DFT results

compound, system, theory, remark, result
Ga dangling bond (backed by two As and one O) with added SH near the interface of Al2O3 on cation-terminated In0.5Ga0.5As(001), "0.3 Å into the In0.5Ga0.5As from interface 2, the lower cation-terminated (001) face of In0.5Ga0.5As against Al2O3", DFT (r2SCAN), "one site in one model; the site was built around H, so may be tight; a lower structure may be missing; the passivant also bonds to other atoms; not checked against measurements", "passivation reaction energy (negative if exothermic) exchanging atoms with orthorhombic S8 and H2 molecules (Fermi level at mid-gap of In0.5Ga0.5As) -0.85 eV; passivation reaction energy (negative if exothermic) from H2S, releasing 1/2 H2 (Fermi level at mid-gap of In0.5Ga0.5As) -0.57 eV"
Si dangling bond (backed by two Si and one O) with added SH near the interface of La-doped HfO2/SiO2 on Si(001), "0.4 Å into the Si from interface 4, the lower (001) face of Si against SiO2", HISS, "one site in one model; the site was built around H, so may be tight; a lower structure may be missing; its depth differs with its charge; not checked against measurements", "passivation reaction energy (negative if exothermic) exchanging atoms with orthorhombic S8 and H2 molecules (Fermi level at mid-gap of Si) -2.26 eV; passivation reaction energy (negative if exothermic) from H2S, releasing 1/2 H2 (Fermi level at mid-gap of Si) -1.77 eV"